DFT results

1. Ca3Ni4Si4 [I-43m], neutral Ca vacancy, 33-atom cell, from the pure elements: DFT (r2SCAN) E$_{f}$ 2.32 eV
2. SiSn [Pmm2], neutral Si vacancy (site 6 of 6), 24-atom cell, Si-rich: DFT (PBEsol) E$_{f}$ 2.55 eV
3. rhombohedral TaSiC$_{2}$ [R3m], neutral Ta-on-Si antisite, relative to the pure elements, supercell of 28 atoms: DFT (PBEsol) E$_{f}$ -0.08 eV
4. monoclinic LaZn$_{5}$Ga$_{7}$ [C2], neutral vacant Ga site (next to 5 Ga, 2 La and 5 Zn), relative to the pure elements, supercell of 26 atoms: MACE-MPA-0 (machine-learned potential) E$_{f}$ 0.10 eV
5. monoclinic Sn$_{2}$Pt$_{2}$S$_{5}$Se$_{3}$ [Pm], neutral vacant Se site (site 2 of 3), relative to the pure elements, supercell of 24 atoms: HSE06+D3(BJ) (remark: doubtful: it includes the strain energy of another functional's geometry) E$_{f}$ 2.62 eV
6. Zr4V2C3N3 [P3m1], neutral C vacancy (site 2 of 3), 36-atom cell, from the pure elements: DFT (r2SCAN) (remark: doubtful) E$_{f}$ 1.50 eV
7. orthorhombic ordered Hg$_{0.5}$Zn$_{0.5}$Te [Pna2$_{1}$], neutral Zn-on-Hg antisite, relative to the pure elements, supercell of 32 atoms: hybrid DFT (HSE06) (remark: doubtful: it includes the strain energy of another functional's geometry) E$_{f}$ -0.63 eV
8. tetragonal Al$_{5}$N$_{4}$P [I$\bar{4}$m2], neutral vacant P site, relative to the pure elements, supercell of 50 atoms: DFT (r2SCAN) E$_{f}$ -0.45 eV